DFT results

Compound & Space group & System & Method & Result \\
\hline
TaNbC & P3m1 & ordered P3m1 structure with 10% unlike-atom pairs & MACE-MPA-0 (machine-learned potential) & energy relative to the P3m1 ordering with 40% unlike pairs 2.136 meV/atom \\
Hf₄CAs₄ & I4/mmm & - & PET-OMat-S (machine-learned potential) & min. optical phonon freq. at Γ (imag. as negative) 21.05 cm⁻¹ \\